Simulation summary

RPBE run on Au3Pt in C2/m, (010) facet, 7.1 Å film finished: work function φ = 4.61 eV
DFT (LDA) run on niobium(III) nitride in I41md, point defect Ge_N, 25% Ge finished: c-axis lattice parameter = 10.77 Å, avg. dopant–NN distance (6 neighbors) = 2.419 Å, volume change per atom = 15.93 %
HSE06@PBE run on 1T-stannic sulfide, nanosheet, 4 layers finished: VBM depth below vacuum = 7.17 eV; vs measured: SnS2 (P-3m1): ionisation energy = 6.44 eV (single crystal, 300 K, slight surface contamination, possible band bending, XPS)
WC run on NiCoSi4 in R-3m, (11-20) facet, 5.7 Å film finished: near-Fermi-level density of states (DOS, window half-width ≈ 0.2 eV) = 0.574 states/eV per atom
rev-vdW-DF2 run on ordered Sr0.5Ca0.5Br1.5Cl0.5 in R3m finished: conduction-band effective mass = 0.31 m_0
HSE06@PBE run on SnHfS4, (110) thin film, about 8 Å thick ({100} on the underlying cubic axes), with O for the outermost S finished: VBM depth below vacuum = 6.51 eV
PW91 run on Y2AlSi2 in Immm, (100) surface, 6.1 Å film finished: theoretical band gap E_g = 0.00 eV
PBE+D3(BJ) run on VSSe in P63mc, nanosheet, 3 layers (remark: doubtful) finished: work function φ = 5.49 eV